Q: What does r²SCAN give for a Ti atom occupying a Cu lattice site in cuprite (red copper oxide)?
A: The titanium Bader net charge at a total defect charge of +2 is 1.72 e.